Compound & Symmetry & Functional & Result \\
\hline
Tl$_{2}$WI$_{2}$Cl$_{4}$ & #12 & HSE & calculated band gap E$_{g}$ 1.15 eV \\
Ca$_{3}$Pd$_{3}$Ga$_{8}$ intermetallic & #12 & r²SCAN & distance between the nearest palladium and gallium atoms 2.52 Å; distance between the nearest calcium and gallium atoms 2.96 Å \\